- LaTiTaO6 (P312): SevenNet-l3i5 (machine-learned potential) ΔEf -3.20 eV per atom